Simulation summary

Compound, Space group, System, Method, Remark, Result
BaAg2AlSe4(001) surface, I222, d_slab = 12.0 Å, PBEsol, -, N(E) within ~0.2 eV of E_F 0.328 states/eV per atom
Sn2ZnO3, Pmn2_1, "2D form, 1-layer slab", rVV10, -, E_vac − E_CBM 3.3 eV
ZrCu2Sn, P6_3/mmc, -, r2SCAN+SOC, -, N(E) within ~0.2 eV of E_F 0.201 states/eV per atom
LaRhNiSi2, P4/nmm, "(100) surface, 6.1 Å film", r2SCAN, -, electron work function 3.9 eV
RuI3, P-31m, -, LDA, -, net magnetic moment μ 0.0 μ_B/atom
K4H3F, Pm-3m, "neutral H vacancy, 32-atom cell", r2SCAN, -, calculated largest eigenvalue gap in the neighborhood of the Fermi level 2.516 eV; calculated HOMO-LUMO gap 1.139 eV
AsP3, Cm, "2D form, 2-layer slab", r2SCAN+D3(BJ), doubtful, ionization energy 5.9 eV
RbAuC2(110) surface, P4/mmm, d_slab = 15.8 Å, HSE06, -, E_vac − E_CBM 2.4 eV